Simulation summary

We ran r2SCAN+U on monoclinic Na$_{3}$CoGeO$_{5}$ (space group P2$_{1}$) and found that its mass density is 3.41 g/cm^3 and its energy relative to the most stable decomposition products is 76 meV per atom.

When trigonal RbLuS$_{2}$ (space group P$\bar{3}$m1) is calculated with r2SCAN+rVV10, the heat of formation is -2.09 eV/atom.

We ran HSE06 on cubic Rb$_{3}$SbS$_{4}$ (space group I$\bar{4}$3m) and found that its computed min. direct gap is 3.51 eV.

When orthorhombic SnBrCl (space group Pmc2$_{1}$) is calculated with r2SCAN+rVV10, the mass density is 4.52 g/cm^3, the energy relative to the most stable decomposition products is 28 meV per atom and the cohesive energy E$_{c}$ is 3.07 eV/atom.

We ran r2SCAN on hexagonal GdScB$_{4}$ (space group P6/mmm) and found that its modulus of rigidity is 166.3 GPa and its modulus of elasticity is 379 GPa.

When tetragonal SrAu$_{2}$Al$_{2}$ (space group P4/nmm) is calculated with r2SCAN, the bulk modulus K is 83 GPa.

When tetragonal Rb$_{2}$CaH$_{4}$ (space group I4/mmm) is calculated with HSE06, the computed energy band gap is 4.42 eV.

When hexagonal ZrNbN$_{2}$ (space group P6$_{3}$/mmc) is calculated with r2SCAN, the mass density is 7.78 g/cm^3, the cohesive energy E$_{c}$ is 6.95 eV/atom and the DOS at the Fermi level is 0.52 per eV per atom.